Calculations on cubic Hf (Im-3m) with PBEsol yield a DOS near E_F (about ±0.2 eV) of 1.793 states/eV per atom and a mean Fermi speed of 4.117 10⁵ m/s.
With MS-B86bl, we obtain for cubic MgY (Pm-3m) (on the lattice of MgLa) a DOS near E_F (about ±0.2 eV) of 1.198 states/eV per atom and a mean Fermi speed of 3.504 10⁵ m/s.
Calculations on orthorhombic BaCu3O4 (Cmmm) (-1.5% uniaxial strain along [100]) with r2SCAN (remark: doubtful: the run may have ended in a false, metastable or unconverged electronic or spin state) yield a DOS near E_F (about ±0.2 eV) of 0.370 states/eV per atom, a largest local magnetic moment (spin contribution) of 0.000 Bohr magnetons, an energy relative to the unstrained structure of 43.15 meV/atom and a uniaxial stress (tension positive) of -2.553 GPa.
With r2SCAN, we obtain for tetragonal Sn6Si3C (I-4m2) (at 4 GPa) a DOS near E_F (about ±0.2 eV) of 0.175 states/eV per atom.
With SCAN, we obtain for cubic Pd3Si (Pm-3m) a DOS near E_F (about ±0.2 eV) of 0.269 states/eV per atom and a mean Fermi speed of 2.444 10⁵ m/s.
With r2SCAN, we obtain for tetragonal FePdNi2N (P4/mmm) a DOS near E_F (about ±0.2 eV) of 0.567 states/eV per atom, a spin polarisation near the Fermi level of -53.84 % and a largest local magnetic moment (spin contribution) of 2.989 Bohr magnetons.
Calculations on B20 NiSi (P213) (+1.5% shear strain between [001] and [110]) with PBEsol yield a DOS near E_F (about ±0.2 eV) of 0.331 states/eV per atom, an energy relative to the unstrained structure of 0.619 meV/atom and a shear stress σ_s of 1.107 GPa.
Calculations on orthorhombic TiZr2C2 (Immm) (+3% biaxial strain in the (001) plane, other dimensions held) with MS1 yield a DOS near E_F (about ±0.2 eV) of 0.517 states/eV per atom.